| compound | space group | functional | remark | result |
|---|---|---|---|---|
| Ga2GeSe | I-42d | r2SCAN | - | BTE-calculated LTC along the a axis at 300 K using r2SCAN 9.96 W/(m·K); lattice thermal cond. κ_latt ∥ b (T = 300 K, r2SCAN, Boltzmann eq.) 9.96 W/(m·K); c-axis lattice thermal conductivity at 300 K from the Boltzmann transport equation with r2SCAN 9.67 W/(m·K); Λ_50 at 300 K (phonon BTE, r2SCAN) 87.7 nm; isotopically pure average lattice thermal conductivity at 300 K (r2SCAN, BTE) 10.10 W/(m·K); 4ph scattering rate Γ_4ph normalised by the total rate for heat-carrying modes at 300 K (BTE with r2SCAN force constants) 9.9 % |
| Zn2(BO3)(OH) | P21 | an optimally tuned hybrid (PBE-based, with a spin-orbit correction) | - | calculated E_g^dir − E_g (optimally tuned hybrid) 0.20 eV |
| orthorhombic Sc2Se3 | Fddd | Boltzmann equation in the hybrid HSE06 | - | relative coherence contribution to the lattice thermal conductivity at 300 K (BTE, HSE06) 6.19 %; HSE06 anisotropy ratio (max/min) of the lattice thermal conductivity at 300 K 1.1; κ_L along the lowest-κ_L direction (HSE06, 300 K) 3.82 W/(m·K); mean relative phonon linewidth at 300 K (HSE06) 1.4 %; mean phonon thermal conductivity at 300 K from Boltzmann transport with the HSE06 hybrid functional 4.02 W/(m·K) |
| monoclinic HfZrC(101) | C2/m | r2SCAN | - | surface energy σ 1.88 J/m^2 |
| tetragonal Ti2Si(321) | I4/mcm | r2SCAN | - | surface energy σ 2.52 J/m^2 |
| antifluorite Rb2O | - | HSE06, on the structure from r2SCAN+rVV10, of the electrons alone, at long wavelengths | - | birefringence Δn calculated with HSE06 0.000; n (HSE06) 1.723 |
| cubic Cd3BeSe4 | P-43m | r2SCAN+rVV10 | - | calculated energy gap 1.61 eV |
| monoclinic Ca2NdTaO6 | P21 | r2SCAN | 4f levels left out | calculated energy gap 4.97 eV |
| monoclinic AuGaSe2(11-1) | Cc | r2SCAN+rVV10 | - | surface energy σ 0.55 J/m^2 |
| orthorhombic Ti3Sn7O20 | Cmmm | r2SCAN | - | V/N 11.6 A^3/atom |
| orthorhombic ScGe2 | Cmcm | LDA | - | magnetic moment 0.00 Bohr magnetons per atom |
| cubic ZrNbFe4(111) | F-43m | r2SCAN | - | surface energy σ 2.49 J/m^2 |
| AgCuCdSiSe4 | I-4 | r2SCAN | - | bulk modulus 61 GPa |
| monoclinic Bi2MgMnO6 | P21/c | r2SCAN+U | - | magnetic moment 0.00 Bohr magnetons per atom |
| monoclinic LiTa3O8 | C2/c | r2SCAN | - | calculated energy gap 3.93 eV |
| monoclinic Ag2HgGeTe2S2 | C2 | r2SCAN | - | V/N 27.5 A^3/atom |